Computed values

Task: estimate the r²SCAN+rVV10 result for Al2PSbO8 (space group Cmmm).
Answer: hole effective mass mh* harmonically averaged over directions 1.425 m0

Q: What does MS2 give for InBN2 (space group P-4m2)?
A: The hole effective mass mh* harmonically averaged over directions is 0.309 m0.

Task: estimate the r²SCAN+D3(BJ) result for ordered GaTe0.25S0.75 (space group P3m1).
Answer: hole effective mass mh* harmonically averaged over directions 0.265 m0

Q: What does TASK give for NaCsSeF6 (space group P312) (remark: doubtful)?
A: The hole effective mass mh* harmonically averaged over directions is 6.620 m0.

Q: What does PBEsol give for SrCaS2 (space group R-3m)?
A: The hole effective mass mh* harmonically averaged over directions is 0.482 m0, the polycrystalline shear modulus in the Voigt-Reuss-Hill approximation is 37.51 GPa, the modulus of elasticity (Hill average) is 92.30 GPa, the elastic stiffness coefficient c11 is 103.7 GPa and the elastic stiffness coefficient c12 is 29.64 GPa.

Task: estimate the r²SCAN result for ordered K0.5Na0.5CuSe (space group P-3m1).
Answer: hole effective mass mh* harmonically averaged over directions 0.201 m0

Q: What does r²SCAN give for Mg2CaS3 (space group Immm)?
A: The hole effective mass mh* harmonically averaged over directions is 0.572 m0.

Task: estimate the PBEsol result for ZnLi2GeTe4 (space group I-4).
Answer: hole effective mass mh* harmonically averaged over directions 0.306 m0, polycrystalline shear modulus in the Voigt-Reuss-Hill approximation 11.49 GPa, modulus of elasticity (Hill average) 30.47 GPa, elastic stiffness coefficient c11 39.43 GPa and elastic stiffness coefficient c12 20.85 GPa

Q: What does vdW-DF-cx give for CdLiKO2 (space group P3m1)?
A: The hole effective mass mh* harmonically averaged over directions is 1.006 m0.

Q: What does r²SCAN give for YInSc2N4 (space group C2/m)?
A: The hole effective mass mh* harmonically averaged over directions is 0.601 m0.

Task: estimate the GLLB-SC result for Ba3SrTe2Br4 (space group Pm).
Answer: hole effective mass mh* harmonically averaged over directions 1.026 m0

Q: What does r²SCAN give for ordered Sn0.2Si0.8C (space group Imm2)?
A: The hole effective mass mh* harmonically averaged over directions is 0.575 m0 and the maximum phonon frequency at Γ (simulation cell) is 875.6 1/cm.

Task: estimate the r²SCAN result for GaAl2In3Sb6 (space group P31m).
Answer: hole effective mass mh* harmonically averaged over directions 0.109 m0, maximum phonon frequency at Γ (simulation cell) 302.0 1/cm and mixing enthalpy with respect to P3m1 InGaSb2 and P3m1 InAlSb2 1.166 meV/atom

Q: What does PBEsol give for CdSrRb2As2 (space group P-4m2)?
A: The hole effective mass mh* harmonically averaged over directions is 0.882 m0, the polycrystalline shear modulus in the Voigt-Reuss-Hill approximation is 12.83 GPa, the modulus of elasticity (Hill average) is 32.74 GPa, the elastic stiffness coefficient c11 is 47.15 GPa and the elastic stiffness coefficient c12 is 16.02 GPa.

Q: What does rVV10 give for PtSnHfSe6 (space group R3) (remark: doubtful: the gap is so narrow that the bands may be inverted)?
A: The hole effective mass mh* harmonically averaged over directions is 0.337 m0.

Task: estimate the LDA result for NbRuAs (space group F-43m) (remark: doubtful: the gap is so narrow that the bands may be inverted).
Answer: hole effective mass mh* harmonically averaged over directions 0.603 m0

Task: estimate the PBEsol result for ordered In0.6Al0.4P (space group R3m).
Answer: hole effective mass mh* harmonically averaged over directions 0.236 m0, polycrystalline shear modulus in the Voigt-Reuss-Hill approximation 36.49 GPa, modulus of elasticity (Hill average) 93.98 GPa, elastic stiffness coefficient c11 129.1 GPa and elastic stiffness coefficient c12 49.25 GPa

Q: What does r²SCAN give for AlSc2LuN4 (space group R3m)?
A: The hole effective mass mh* harmonically averaged over directions is 0.407 m0.

Task: estimate the PBEsol result for ordered CdAs0.5P1.5 (space group C2) (remark: doubtful).
Answer: hole effective mass mh* harmonically averaged over directions 0.657 m0

Task: estimate the HISS result for SrGeBr6 (space group Fm-3m) (remark: doubtful).
Answer: hole effective mass mh* harmonically averaged over directions 1.555 m0

Task: estimate the LDA result for Cs2ScBiTe4 (space group P2/m) (remark: doubtful).
Answer: hole effective mass mh* harmonically averaged over directions 0.396 m0

Task: estimate the GAM result for ordered Ga0.5Al0.5BP2 (space group Pm).
Answer: hole effective mass mh* harmonically averaged over directions 0.336 m0

Q: What does PBEsol give for ordered SrBr0.75Cl1.25 (space group Pm) (remark: doubtful)?
A: The hole effective mass mh* harmonically averaged over directions is 1.625 m0.

Q: What does HSE06 give for BiScNa2S4 (space group P2/m) (remark: doubtful)?
A: The hole effective mass mh* harmonically averaged over directions is 0.798 m0.